Computed values

the gas-phase dissociative electron attachment e⁻ + AsH2(NMe2) → AsH(NMe2)⁻ + H
functional: CCSD(T)//ωB97X-D3(BJ)
remark: not checked against measurements
thermochemical threshold Eth(0 K): 1.90 eV

Pca2_1 Hf0.5Zr0.5O2:Si with 3.12% Si on the cation sublattice and 3.12% uncompensated O vacancies on the O sublattice, no applied stress, one SQS realization with cell contents Zr16Hf15SiO62
functional: r²SCAN+rVV10
effective coordination number of O: 3.3
mean bond length around O: 2.127 Å

Zr adatom on free-standing graphene with a divacancy, relaxed adsorption geometry
functional: r²SCAN+rVV10
remark: this method missed its lab check
normal distance to the central plane of the 2D layer: 1.11 Å

gaseous Nb(O)H, name: hydridooxoniobium
functional: PBE0-D3(BJ)//ωB97X-D3(BJ)
remark: not checked against measurements
vertical ionization energy: 7.75 eV
adiabatic ionization potential: 7.66 eV
vertical EA: 0.91 eV